Calculated properties

According to LAK ΔSCF on r2SCAN geometries, an O atom (neighbours Ga at 1.92 Å (which has 4 O), Ga at 1.94 Å (4 O), Zn at 2.00 Å (4 O), In at 2.27 Å (5 O); 2.62 Å from the defect) at an O vacancy holding one H (charge +1; as H on metal; the missing O was bonded to 2 In, 1 Ga and 1 Zn; nearest metals Ga at 1.7 Å, In at 2.1 Å, In at 2.6 Å, Zn at 2.6 Å and Ga at 3.7 Å) in amorphous In-Ga-Zn-O (In:Ga:Zn = 1:3:2) (remark: not checked against measurements; a learned potential made the glass; without the cell's charged background, about 0.2 eV higher per unit of positive charge) has an O 1s XPS binding energy shift vs. the mean over O atoms in the defect-free film of 1.02 eV.
At the RPBE at r2SCAN's lattice level, Mg on Hf's site next to N on O's site in monoclinic HfO2 (P21/c) (charge +2, at a 3-fold site of O, C1 symmetry) shows a minimum N-O bond distance at the defect site of 1.326 Å.